Computed values

With DFT (LDA), we obtain for HfTiSe$_2$Te$_2$ [#164] a N(E) within ~0.2 eV of E$_F$ of 0.448 states/eV per atom. With OFR2, we obtain for Ti$_5$Si [#155] a N(E) within ~0.2 eV of E$_F$ of 0.861 states/eV per atom. Calculations on Nb$_2$CSi [#25] (at the lattice parameters of W$_2$CSi) with DFT (LDA) yield a N(E) within ~0.2 eV of E$_F$ of 0.687 states/eV per atom and an average band velocity magnitude at E$_F$ of 3.079 10⁵ m/s. Calculations on Hf3FeAl4 [P4/mmm] with LDA (VWN) yield a N(E) within ~0.2 eV of E$_F$ of 0.722 states/eV per atom. With DFT (LDA), we obtain for SrZn$_2$Y [#225] a N(E) within ~0.2 eV of E$_F$ of 0.643 states/eV per atom, an average band velocity magnitude at E$_F$ of 4.599 10⁵ m/s, a VRH shear modulus G of 28.77 GPa, a Hill Young's modulus E$_H$ of 72.64 GPa, an elastic modulus C$_{11}$ of 79.63 GPa and an elastic modulus C$_{12}$ of 36.63 GPa. With TM, we obtain for PtAg$_2$ [#63] a N(E) within ~0.2 eV of E$_F$ of 0.300 states/eV per atom. Calculations on ScAg2Ga [P4/mmm] (on the lattice of ScPd2Ga) with optB88-vdW yield a N(E) within ~0.2 eV of E$_F$ of 0.434 states/eV per atom and an average band velocity magnitude at E$_F$ of 5.494 10⁵ m/s. Calculations on Sr$_2$CdCu [#160] with DFT (LDA) yield a N(E) within ~0.2 eV of E$_F$ of 0.696 states/eV per atom and an average band velocity magnitude at E$_F$ of 4.888 10⁵ m/s. With DFT (LDA), we obtain for Zr$_2$TiSSe$_5$ [#8] a N(E) within ~0.2 eV of E$_F$ of 0.180 states/eV per atom. Calculations on Zn$_3$SeC$_3$ [#187] with optB88-vdW yield a N(E) within ~0.2 eV of E$_F$ of 0.384 states/eV per atom. With DFT (r2SCAN), we obtain for Ta$_5$Cr [#123] a N(E) within ~0.2 eV of E$_F$ of 1.199 states/eV per atom. With LDA+SOC, we obtain for CuIr$_3$ [#65] (+1.2% uniaxial deformation along [100]) a N(E) within ~0.2 eV of E$_F$ of 1.397 states/eV per atom and an average band velocity magnitude at E$_F$ of 2.857 10⁵ m/s. Calculations on Ge4AsP3 [I4mm] (at 9 GPa) with r2SCAN+SOC yield a N(E) within ~0.2 eV of E$_F$ of 0.178 states/eV per atom. Calculations on Sr$_2$CuZnO$_4$ [#123] ((001) in-plane biaxial strain of +2%) with DFT (PBEsol) yield a N(E) within ~0.2 eV of E$_F$ of 0.092 states/eV per atom, an E$_{strain}$ of 7.940 meV atom⁻¹ and an average in-plane stress (σ$_{xx}$ + σ$_{yy}$)/2 (tensile > 0) of 3.923 GPa. With hybrid DFT (HSE06), we obtain for TiVW [#156] a N(E) within ~0.2 eV of E$_F$ of 0.807 states/eV per atom and an average band velocity magnitude at E$_F$ of 3.558 10⁵ m/s. With LAK, we obtain for VCrIr3Mn3 [P-6m2] (remark: doubtful: a missing or small moment may come from starting with too little spin, or none) a N(E) within ~0.2 eV of E$_F$ of 1.249 states/eV per atom. Calculations on ZrSn$_2$ [#70] with DFT (r2SCAN) yield a N(E) within ~0.2 eV of E$_F$ of 0.333 states/eV per atom, an orientationally averaged unscreened plasma frequency of 4.705 eV and an orientation-averaged ρλ product of 18.00 10⁻¹⁶ Ω m². Calculations on AlNb$_2$Ru$_3$ [#123] with hybrid DFT (HSE06) yield a N(E) within ~0.2 eV of E$_F$ of 0.424 states/eV per atom. With BEEF-vdW, we obtain for LaBiRuAlO6 [R3] (at 12 GPa) a N(E) within ~0.2 eV of E$_F$ of 0.435 states/eV per atom, a spin polarisation of the electronic states near the Fermi level of -94.04 % and a max. atomic spin moment m$_s$ of 0.724 μB. Calculations on Y2Ag3 [I4/mmm] with HISS yield a N(E) within ~0.2 eV of E$_F$ of 0.488 states/eV per atom. Calculations on SrTaN$_2$ [#166] with PBEsol+SOC yield a N(E) within ~0.2 eV of E$_F$ of 0.363 states/eV per atom and an average band velocity magnitude at E$_F$ of 5.517 10⁵ m/s. Calculations on InGaPSb [#160] with DFT (r2SCAN) yield a N(E) within ~0.2 eV of E$_F$ of 0.058 states/eV per atom. Calculations on CdMoN$_2$ [#194] with optB88-vdW+SOC yield a N(E) within ~0.2 eV of E$_F$ of 0.115 states/eV per atom. With DFT (LDA), we obtain for ZrTiNSe [#187] a N(E) within ~0.2 eV of E$_F$ of 0.419 states/eV per atom. With MS1, we obtain for TaZr$_3$CN$_3$ [#25] (at the lattice parameters of HfZr$_3$CN$_3$) (remark: doubtful: the k-mesh, or the interpolation on it, may be too coarse) a N(E) within ~0.2 eV of E$_F$ of 0.328 states/eV per atom. Calculations on HfVN$_2$ [#59] (at the lattice parameters of HfTiN$_2$) with DFT (PBEsol) yield a N(E) within ~0.2 eV of E$_F$ of 0.642 states/eV per atom. Calculations on SrPdCuZn [#160] with r2SCAN+D3(BJ)-ATM yield a N(E) within ~0.2 eV of E$_F$ of 0.397 states/eV per atom and an average band velocity magnitude at E$_F$ of 6.959 10⁵ m/s. With PBEsol+U, we obtain for YIr [#194] (remark: doubtful) a N(E) within ~0.2 eV of E$_F$ of 0.973 states/eV per atom. Calculations on CaAgMgSi$_2$ [#119] (at the lattice parameters of CaAgZnSi$_2$) with SCAN yield a N(E) within ~0.2 eV of E$_F$ of 0.183 states/eV per atom. Calculations on ScPdAg [#63] with HSE12s yield a N(E) within ~0.2 eV of E$_F$ of 0.360 states/eV per atom. Calculations on Ta$_3$Pd$_2$ [#139] with PBEsol+SOC yield a N(E) within ~0.2 eV of E$_F$ of 0.701 states/eV per atom. With MVS, we obtain for Ni$_2$CuTi [#139] a N(E) within ~0.2 eV of E$_F$ of 0.443 states/eV per atom and an average band velocity magnitude at E$_F$ of 3.983 10⁵ m/s.